{"compound": "YSi2", "system": "(10-11) film, about 8 Å thick, with Sn for the outermost Si", "method": "PBEsol", "work function φ [eV]": 4.05}
{"compound": "CuZrP2", "space_group": "P4/nmm", "system": "Au substituting for Cu, 1 in 8", "method": "vdW-DF3-opt1", "remark": "doubtful: it includes the strain energy of another functional's geometry", "substitution energy [eV]": 0.91}
{"compound": "hexagonal Fe5Ge3", "space_group": "P6_3/mcm", "system": "cobalt at the iron position (CoFe) (8-fold site), on 1 of 20 sublattice sites", "method": "r²SCAN", "remark": "doubtful: the cells may differ in a second way, such as a distortion that only some of them made, so their differences needn't come from the stated change", "net μ_spin per cell [μB]": 43.94}
{"compound": "tetragonal U2RhC2", "space_group": "I4/mmm", "system": "(001)-oriented surface, film 12.3 angstroms in thickness", "method": "CHGNet 0.3.0 (machine-learned potential)", "surface energy [J/m2]": 1.61}